gadolinium scandium oxide Gd$_3$ScO (Pm-3m), at 3 GPa by HSE06 (remark: not the ground state) → volume 24 Å³/atom
YScSbAsO8 (I-4m2) by HSE06 → volume 13 Å³/atom
Ta$_6$WPt intermetallic (I4/mmm) by r2SCAN → volume 17 Å³/atom
ordered NbAs$_{0.25}$P$_{0.75}$ (Cm) by r2SCAN+SOC → volume 16 Å³/atom
ScPdAs (Pnma) by PBEsol → volume 17 Å³/atom
Ta$_2$WMo$_2$ intermetallic (I4mm) by PBEsol → volume 16 Å³/atom
niobium molybdenum nitride NbMoN (P4/nmm) by r2SCAN → volume 12 Å³/atom
ordered CrSe$_{1.5}$S$_{0.5}$ (Cm) by r2SCAN+rVV10 (remark: doubtful: it relaxed to a cell whose proportions differ from the given one's by over 8%) → volume 20 Å³/atom